Calculations on the AgAlCd2S4 (100) surface [#121] (8.6 Å thick) with HSE03 yield an E_vac − E_CBM of 4.64 eV.